With r2SCAN, we obtain for an O atom (of a hydroxyl; neighbours Zn at 1.99 Å (which has 4 O), In at 2.19 Å (4 O); H at 0.968 Å; 0.97 Å from the defect) at interstitial H (charge -1; as a hydroxyl; nearest metals In at 2.6 Å, Zn at 2.6 Å, Ga at 3.0 Å, Ga at 3.0 Å and Ga at 3.1 Å) in amorphous InGaZnO4 with a low mass density of 5.24 g cm⁻³ (remark: such values missed their lab check; a learned potential made the glass; metals trap two of the electrons, and in HSE06 such forms are almost never as stable as charge +1) a quadrupole coupling C_Q of ¹⁷O of -6.49 MHz and a field-gradient asymmetry η of 0.62.